Computed values

Q: What does r2SCAN+D3(BJ)-ATM give for Ti4Zn2Al3Ga3 (Cm) (remark: doubtful: it includes the strain energy of another functional's geometry)?
A: The mixing enthalpy with respect to Cmmm Ti2ZnAl3 and Cmmm Ti2ZnGa3 is -5.282 meV/atom.

Task: estimate the r2SCAN+D3(BJ)-ATM result for Ti2ZnAl2Ga (P2/m) (remark: doubtful: it includes the strain energy of another functional's geometry).
Answer: mixing enthalpy with respect to Cmmm Ti2ZnAl3 and Cmmm Ti2ZnGa3 -5.812 meV/atom